First-principles data

* trigonal sulphur (S) (space group P32), substitutional lithium (site 2 of 2), 1 out of 27: GW (G₀W₀@r2SCAN) calculated max. energy gap near EF 1.323 eV, calculated E_LUMO − E_HOMO 1.167 eV; vs measured: undoped S (Fddd): band gap = 2.65 eV (298 K)